When Cu2ZrP2 (copper zirconium phosphide) [P-3m1] is calculated with DFT-PBEsol, the enthalpy of formation is -0.73 eV per atom.
We ran DFT-PBEsol on Ta3Cr3C4 (tantalum chromium carbide) [P3m1] (remark: doubtful: it includes the strain energy of another functional's geometry) and found that its enthalpy of formation is -0.27 eV per atom.
We ran SevenNet-l3i5 (machine-learned potential) on Sn2CGe [Cm] and found that its enthalpy of formation is 0.55 eV per atom.
When Co2NiSi6 [Immm] is calculated with DFT-PBEsol, the enthalpy of formation is -0.56 eV per atom.
We ran rev-vdW-DF2 on GeS14Sb8Sn [P2/m] and found that its enthalpy of formation is -0.37 eV per atom.
We ran DFT-PBEsol on S2Sn3Te [P-3m1] (remark: doubtful: it includes the strain energy of another functional's geometry) and found that its enthalpy of formation is -0.37 eV per atom.
We ran DFT-PBEsol on AgLiNbO6Ta [R3] and found that its enthalpy of formation is -2.32 eV per atom.
When TaTiSi2 (tantalum titanium silicide) [P21/m] is calculated with DFT-PBE, the enthalpy of formation is -0.61 eV per atom.
When PtNi3In4 [R3] is calculated with MACE-MPA-0 (machine-learned potential), the enthalpy of formation is -0.15 eV per atom.
When MgCd4ZnS6 (magnesium cadmium zinc sulfide) [P3m1] is calculated with PET-MAD-S 1.6 (machine-learned potential), the enthalpy of formation is -0.99 eV per atom.
We ran DFT (r2SCAN) on the Fe-Pt-Ni compound FePtNi6 [Cmcm] (remark: doubtful: it includes the strain energy of another functional's geometry) and found that its enthalpy of formation is -0.09 eV per atom.
We ran DFT-PBEsol on Sc2AlGa2N5 (scandium aluminum gallium nitride) [R3m] and found that its enthalpy of formation is -1.13 eV per atom.